## CdS (cadmium sulfide) (P63mc, No. 186), deformation-type intrinsic stacking fault (I2) on (0001), normal strain of +3% across the plane (positive = tensile), σ_⊥ held at the resulting value and its work included
r²SCAN results
remark: not checked against measurements
fault energy per unit area: 9.7 mJ/m²

## amorphous 2:1:1 indium-gallium-zinc oxide, In atom (bonded to 5 O; to 6 O without the defect; 3.53 Å from the defect) at an O vacancy (charge +2; the missing O was bonded to 3 In; nearest metals In at 2.2 Å, In at 2.5 Å, Ga at 2.7 Å, Zn at 2.7 Å and Zn at 2.8 Å)
LAK on r2SCAN geometries results
remark: such values missed their lab check, which had only other elements; a learned potential made the glass; includes a lasting rearrangement of the glass
nuclear quadrupole interaction constant C_Q(¹¹⁵In): -324 MHz

## amorphous Si3N4 surface with 4.3 NH2 and 4.3 NH groups per nm², O atom (in CO2; bonded to C, and to Si of the surface) of reacted CO2 (turned into CH2NO2 (with NH2 from the slab, on Si)), areal coverage of 0.86 per square nanometer
PBEsol ΔSCF on r2SCAN+rVV10 geometries results
remark: its lab check passed, but had no case like this; one small patch, and a learned potential made the glass; the surface is metastable, as it has a lower form; other products may be lower
O 1s core ionization energy (relative to the vacuum level of the surface with no adsorbate, calibrated using one experimental peak): 537.02 eV

## aqueous-phase ligand exchange between [InCl3(H2O)3] and Cl⁻ yielding [InCl4(H2O)2]⁻ + H2O
PBE0-D3(BJ)/SMD//B3LYP-D4 with no outer waters results
remark: the same calculation in ωB97M-V/SMD missed its lab check; the method's mean absolute error on like measurements is 8.8 log units
log10 of the association constant at 25 °C: 8.5

## gaseous LiI⁻, doublet, anion of: lithium iodide
ωB97X-D3(BJ) results
q_Hirshfeld(Li): -0.38 e
q_Hirshfeld(I): -0.62 e
Hirshfeld spin population on the Li atom: 0.97
Hirshfeld spin population on the I atom: 0.03

## wurtzite Al0.67Sc0.33N containing 4.17 at.% boron relative to total cations, fully relaxed, single Al30Sc16B2N48 SQS
r²SCAN results
remark: the same calculation in HSE06 missed its lab check
theoretical band gap (counting any defect levels): 3.09 eV

## elementary step CH3CH2NHCH3* + * → CH3CHNHCH3* + H* on Ir(111)
harmonic transition-state theory on optB88-vdW//rev-vdW-DF2 results
remark: the same calculation in rev-vdW-DF2 missed its lab check on barriers
log10 k_fwd (s⁻¹) at 200 °C: 5.4
log10 k_fwd (s⁻¹) at 300 °C: 6.7
log10 k_fwd (s⁻¹) at 400 °C: 7.6
log10 of the site-normalized backward rate constant in s⁻¹ at unit coverages, 300 °C: 3.6
log10 of the reactive uptake coefficient per gas-surface collision at T = 300 °C: 0.0

## an interstitial O2 molecule in amorphous In-Ga-Zn oxide (In:Ga:Zn = 2:3:1), charge 0, as a triplet O2 molecule, with O bonded to no metal, and O bonded to no metal
r²SCAN results
remark: a learned potential made the glass
O–O bond length: 1.213 angstrom
highest defect-mode frequency in the harmonic, fixed-host approximation: 1533 cm⁻¹
mean Bader charge on those oxygen atoms: -0.07 e

## Al(C2H5)3I(ads) → Al(C2H5)3(ads) + I(ads) on Al-terminated θ-phase CuAl2(001)
RPBE//rev-vdW-DF2 results
remark: this method puts whole depositions too far uphill
ΔE of reaction with adsorbates at infinite separation: 0.07 eV

## wurtzite gallium nitride (P63mc, No. 186), fluorine-on-nitrogen substitution, net spin moment: 1 μB for charge +1, 0 μB for charge 0
DD-r2SCAN + one-dimensional multiphonon theory with HSE06 coupling results
remark: one charge is never the lowest (negative U); such values missed their lab check badly, and real capture can be far faster
direct multiphonon hole capture cross-section at 300 K, charge state 0: 1.9e-21 cm²

## breakup of surface-bound TiI2 into surface-bound TiI and I fragments on (021)-oriented, Si-terminated C49 TiSi2 (crystal axes chosen so that a < c < b)
rev-vdW-DF2 results
remark: this method puts whole depositions too far uphill
ΔE of reaction with adsorbates at infinite separation: -0.17 eV

## amorphous 3:1:2 indium-gallium-zinc oxide, O atom (bonded to 1 In and 3 Zn; 3.89 Å from the defect) at an O vacancy holding one H (charge +1; as H on metal; the missing O was bonded to 2 In and 1 Ga; nearest metals Ga at 1.8 Å, In at 2.2 Å, In at 2.4 Å, Ga at 3.4 Å and Zn at 3.5 Å)
LAK on r2SCAN geometries results
remark: such values missed their lab check; a learned potential made the glass; the sign means little, as η is near 1
¹⁷O quadrupole coupling constant (C_Q): 2.62 MHz